cubic InP (F-43m), selenium dopant on a phosphorus site (Se_P), charge +1
functional: r²SCAN
mean Bader charge per atom for 4 In atoms lying 2.7 Å from the defect center: 0.85 e
mean Bader charge per atom for 11 P atoms lying 4.2 Å from the defect center: -0.82 e